First-principles data

## Sr3Ga4Al7 (C2/m)
r2SCAN meta-GGA results
compression modulus: 57 GPa

## Hf3Si (I4/mmm)
r2SCAN meta-GGA results
compression modulus: 123 GPa

## Zr6AgTe2 (P-62m, #189)
r2SCAN meta-GGA results
compression modulus: 116 GPa

## DyIrSi (Pnma)
r2SCAN meta-GGA results
compression modulus: 155 GPa

## Sc3Ni6Si2 (Im-3m, #229)
r2SCAN meta-GGA results
compression modulus: 149 GPa

## C8H8CdN4S2 (C2/c)
r²SCAN+rVV10 results
compression modulus: 19 GPa

## NiGa2 (I4/mmm, #139)
r2SCAN meta-GGA results
compression modulus: 123 GPa

## Mg8Al3 (P-1, #2)
r2SCAN meta-GGA results
compression modulus: 47 GPa

## InSe3 (P1, #1)
r²SCAN+rVV10 results
compression modulus: 22 GPa

## TaMnAl (Imma)
r2SCAN meta-GGA results
compression modulus: 149 GPa

## Nb6CoAs2 (P-62m, #189)
r2SCAN meta-GGA results
compression modulus: 198 GPa

## YCo2As2 (I4/mmm, #139)
r2SCAN meta-GGA results
compression modulus: 131 GPa

## YPt8 (I4/mmm)
r2SCAN meta-GGA results
compression modulus: 227 GPa

## Ca2LaCo4Ga2 (C2/m, #12)
r2SCAN meta-GGA results
compression modulus: 67 GPa

## Mn3C2 (Pnma, #62)
r2SCAN meta-GGA results
compression modulus: 178 GPa

## La4Bi3 (I-43d, #220)
r²SCAN+rVV10 results
compression modulus: 54 GPa